Calculated properties

[DFT (r2SCAN)] Gd3FeAlS7 (space group P63): largest spin moment on one atom = 7.008 μB
[hybrid DFT (HSE06)] BaPdCl₄ (space group No. 60), (010)-oriented surface, 18.6 Å slab: calculated band gap = 3.16 eV
[DFT (PBEsol)] Rh5Al, (101) film, about 11 Å thick ({331} on the underlying cubic axes), with Ir for the outermost Rh: density of states within about 0.2 eV of the Fermi level = 1.205 states/eV per atom
[optB86b-vdW] Zr2TeSe (space group Pmc21) (remark: doubtful: the cell and its end members may not have kept one structure): energy of mixing from ZrTe and ZrSe in the Pnma structure = 59.88 meV/atom
[r²SCAN+D3(BJ)-ATM] zinc-blende BePo, neutral H in an interstitial position (Hᵢ), 32-atom simulation cell, Be-rich chemical potentials: defect formation energy = 2.34 eV
[HISS] Ac2FeN3 (space group Immm): calculated widest gap near the Fermi level = 0.862 eV, calculated gap between filled and empty levels = 0.862 eV, largest spin moment on one atom = 2.806 μB
[vdW-DF-C09] Hf₃ZrTaS₆Se₄ (space group No. 8) (remark: doubtful: it includes the strain energy of another functional's geometry): energy of mixing from Hf3Zr2S6Se4 and Hf3Ta2S6Se4 in the Cm structure = 5.431 meV/atom
[DFT (r2SCAN)] Fe₂Al (space group No. 139), (100)-oriented surface, 5.7 Å slab: mean distance to the nearest neighbour = 2.431 Å, distance between the film's outermost nuclei = 4.409 Å, shortest distance between two atoms = 2.374 Å
[AM05] ordered Hf₀.₅Zr₀.₅NbN₂ (space group No. 187): density of states within about 0.4 eV of the Fermi level = 0.371 states/eV per atom
[DFT (PBEsol)] Ti₆CO₂ (space group No. 162): density of states within about 0.4 eV of the Fermi level = 0.821 states/eV per atom
[DFT (r2SCAN)] Ag5Se (space group P-62m), (10-10) surface, 17.5 Å film: density of states within about 0.2 eV of the Fermi level = 0.244 states/eV per atom
[BEEF-vdW] Sc₃NiZn₂ (space group No. 123), (110)-oriented surface, 4.6 Å slab (remark: doubtful: it includes the strain energy of another functional's geometry): surface energy = 1.31 J/m²